When Al₂NP (Pmc2₁, orthorhombic) (at 12 GPa) is calculated with DFT (r2SCAN) (remark: without LO-TO splitting), the maximum zone-center phonon frequency (no LO-TO splitting) is 751 cm^-1.
We ran hybrid DFT (HSE06) on AlNbO₄ (aluminum orthoniobate) (I4₁md, tetragonal) ([001]–[100] shear strain: +1.5%) (remark: without LO-TO splitting) and found that its maximum zone-center phonon frequency (no LO-TO splitting) is 881 cm^-1.